Calculated properties

compound; symmetry; system; method; remark; work function φ [eV]
(010) LaNi2Al5 surface; Immm, no. 71; 10.5 Å thin film; HSE06; -; 3.95
PdAgSn2; -; (11-20) film, about 10 Å thick, with Ga for the outermost Sn; BEEF-vdW; -; 4.39
(010) Mg2CuNiGe2 surface; Ibam, no. 72; 12.3 Å thin film; HSE06; -; 3.75
AgSnBi; I4mm; (110) surface, 11.9 Å film; HISS; -; 4.22
YbRu2Si2; -; film with its surfaces parallel to the (100) planes, ca. 8 Å thick, outermost ruthenium exchanged for gold; PBEsol; doubtful; 4.42
AuAg; Pmma; (110) surface, 12.2 Å film; r2SCAN; -; 4.62
(110) Au5Cu surface; P4/mmm, no. 123; 8.1 Å thin film; r2SCAN; -; 5.00
(010) LaCo2Ga5 surface; Immm, no. 71; 6.8 Å thin film; PBEsol; -; 4.07
(110) TaPd surface; P4/mmm, no. 123; 11.8 Å thin film; r2SCAN; -; 4.28
LaRhCuZn; R3m; (11-20) surface, 8.5 Å film; r2SCAN; -; 3.46
AuBi2As; -; film with its surfaces parallel to the (11-20) planes, approximately 10 Å thick, indexed in the unit cell of the ordered structure; v2-sregTM; -; 4.35
(10-10) Mg2RhAl3 surface; P63/mmc, no. 194; 4.5 Å thin film; HSE06; -; 3.83
(110) IrRh surface; Pmmn, no. 59; 11.0 Å thin film; PBEsol; -; 5.50
(100) CaZn2Si2 surface; I4/mmm, no. 139; 8.3 Å thin film; LDA; -; 3.92
HfPdSi; P-62m; (10-10) surface, 13.2 Å film; rev-vdW-DF2; -; 4.31
(110) ordered Mg0.8Zn0.2In surface; P4/mmm, no. 123; 4.5 Å thin film; HSE06; doubtful; 3.95
Ag3Cu; P4/nmm; (101) surface, 8.4 Å film; PBEsol; -; 4.44
(110) Ti5WCo4 surface; P4/mmm, no. 123; 8.5 Å thin film; HISS; -; 4.48
Y6Ru5Ag; -; (001) film, about 7 Å thick ({110} on the underlying cubic axes), with Rh for the outermost Ru; HISS; -; 3.44
(110) Ta3NbC surface; C2/m, no. 12; 6.3 Å thin film; r2SCAN+SOC; -; 3.59
HfTiCu; P4/nmm; (100) surface, 7.6 Å film; HSE06; -; 3.36
HfMoN2; Pnma; (100) surface, 13.6 Å film; vdW-DF2; -; 4.77
FeCoGaSi; F-43m; (110) surface, 5.9 Å film; HSE06; doubtful: the cells may be in different spin or electronic states, so their differences needn't come from the stated change; 4.80
(10-10) ZrNiGa surface; P-62m, no. 189; 5.9 Å thin film; r2SCAN+SOC; -; 3.78
IrCu; C2/m; (100) surface, 17.1 Å film; r2SCAN; -; 5.18
Ti2WRh; -; (110) film, about 9 Å thick; r2SCAN; -; 4.48
HfTaCN; R-3m; (11-20) surface, 7.9 Å film; PBEsol; -; 3.73
(010) Ti2VSi3 surface; Amm2, no. 38; 9.3 Å thin film; HISS; -; 4.42
RuCo2Al; -; film with its surfaces parallel to the (110) planes, ca. 8 Å thick, outermost aluminum exchanged for platinum; PBEsol; -; 5.26
(110) HfZrAuAg surface; P4mm, no. 99; 7.3 Å thin film; r2SCAN; -; 4.25
(110) Mn2CoAl surface; P4mm, no. 99; 4.0 Å thin film; HSE06; -; 4.36
(100) SrAu2ZnGa surface; I-4m2, no. 119; 6.4 Å thin film; r2SCAN; -; 3.52